{"formula": "LaMnSi", "sg": "P4/nmm, #129", "case": "same cell size and shape as LaMnGe", "experiment": "unstrained LaMnSi (PbFCl type, P4/nmm): saturation moment per atom = 0.08 μB", "xc": "HSE06", "net moment [μB/atom]": 1.31}